DFT results

CoMoPoO6 (space group P2_12_12, orthorhombic) by r²SCAN+U+rVV10 shifted to the HSE06 gap → refractive index at long wavelengths 2.28, electronic permittivity 5.19, refractive index at 589 nm 2.38, birefringence at long wavelengths 0.120, birefringence at 589 nm 0.141, Abbe number 17
CaAmV2O8 (space group I-4m2, tetragonal) by r2SCAN → effective density of valence states at 300 K 2.5e+20 per cm³, distance to the next valence band of its spin 0.00 eV, distance to the valence top of the other spin 0.50 eV
ScRhCuSn (space group F-43m, cubic) by r2SCAN → bulk modulus 140 GPa
TlBiSnTe3 (space group P2_1/m, monoclinic) by r²SCAN+rVV10 → energy above hull 43 meV/atom, cohesive energy 2.93 eV/atom, density 7.30 g/cm³, formation energy with spin-orbit coupling -0.221 eV/atom